First-principles data

## (010)-oriented orthorhombic Rb$_2$CdZn$_2$GeTe$_6$ surface (P2$_1$2$_1$2$_1$)
r2SCAN results
γ$_{surf}$: 0.22 J/m²

## (100)-oriented tetragonal NaInPb$_2$ surface (P4/mmm)
r2SCAN results
γ$_{surf}$: 0.37 J/m²

## Hg2Si3S8 (P-4), (001) surface
r2SCAN+rVV10 results
γ$_{surf}$: 0.34 J/m²

## (001)-oriented monoclinic Ca$_2$ZnAs$_2$ surface (Pm)
r2SCAN results
γ$_{surf}$: 0.77 J/m²

## (311)-oriented cubic CuNi$_2$O$_4$ surface (Fd$\bar{3}$m)
r2SCAN results
γ$_{surf}$: 1.25 J/m²

## (332)-oriented tetragonal HfTaNi surface (P4/mbm), spin-restricted
r2SCAN results
γ$_{surf}$: 2.39 J/m²

## VB4 (Pnnm), (110) surface
r2SCAN results
γ$_{surf}$: 2.36 J/m²

## (110)-oriented tetragonal Cs$_2$InSe$_2$I surface (I$\bar{4}$m2)
r2SCAN+rVV10 results
γ$_{surf}$: 0.29 J/m²

## (310)-oriented tetragonal Ba$_4$Bi$_2$Te surface (I$\bar{4}$2d)
r2SCAN+rVV10 results
remark: may be polar
γ$_{surf}$: 0.65 J/m²

## ScCuSn (F-43m), (100) surface
r2SCAN results
γ$_{surf}$: 1.46 J/m²

## (021)-oriented orthorhombic HgS surface (Pnma)
r2SCAN+D4 results
γ$_{surf}$: 0.26 J/m²

## (0001)-oriented trigonal CaLaSiI$_3$ surface (P3m1)
r2SCAN results
γ$_{surf}$: 0.02 J/m²